DFT results

Q: What does rev-vdW-DF2 give for Al(CH3)2* on RuAl(100) (Al-terminated) with 13.0 F per nm² pre-adsorbed (1.07 nm² cell) (remark: this method missed its lab check on clean surfaces; the surface itself rearranges; it binds differently on the clean surface)?
A: The change in adsorption energy from the clean surface (positive if weaker) is -1.93 eV.

Q: What does r2SCAN give for an In atom (bonded to 6 O; 3.97 Å from the defect) at interstitial H (charge +1; as a hydroxyl; nearest metals In at 2.6 Å, In at 2.8 Å, In at 2.8 Å, Ga at 3.3 Å and In at 3.6 Å) in amorphous oxide of In and Ga in the atomic ratio 2:1 (remark: such values missed their lab check, which had only other elements; a learned potential made the glass)?
A: The quadrupole coupling C_Q of ¹¹⁵In is -353 MHz and the field-gradient asymmetry η is 0.43.